Calculated properties

Calculations on As1 Ca1 Mg2 P1 in Cmmm with GAM yield a volume per atom of 22.2 Å3/atom. Calculations on Si substituting for S in PtS in P42/mmc (1 in 16) with r2SCAN yield a total spin magnetic moment of the cell of 1.999 μB and a maximum local spin moment of 0.167 μB. With r2SCAN+rVV10, we obtain for a 2D form of Hf1 S6 Sn2 a calculated largest spacing between adjacent energy levels near the Fermi level of 1.416 eV and a calculated energy of the lowest unoccupied state relative to the highest occupied state of 1.416 eV. With PBEsol, we obtain for the (010) surface of CaWO4 in P2/c (11.5 Å film) a valence band maximum below the vacuum level of 7.36 eV. Calculations on silicon substituting for germanium (Si$_{\mathrm{Ge}}$) in Ag2 Ge1 S1 Se2 in Cmc2$_{1}$ (sublattice concentration 1/6) with B3LYP yield a calculated largest spacing between adjacent energy levels near the Fermi level of 1.410 eV and a calculated energy of the lowest unoccupied state relative to the highest occupied state of 1.410 eV. With PBEsol+DMFT, we obtain for a Cr1 Si1(001) slab in P4/nmm (thickness t = 10.3 Å) a largest screened d-shell local moment in the paramagnetic phase of 2.981 μB and a max. d-shell μ$_{inst}$ of 3.385 μB. Calculations on a neutral vacant indium site (Va$_{\mathrm{In}}$) (site 7 of 7) in In7 P2 Sb5 in Cm (simulation box of 42 atoms) with TM yield a maximum local spin moment of 0.289 μB. With PBEsol, we obtain for Al1 In3 S4 in Pm (remark: doubtful: the cell and its end members may not have kept one structure) a ΔH$_{mix}$ relative to InS (Pnnm) and AlS (Pnnm) of 1.421 meV atom⁻¹.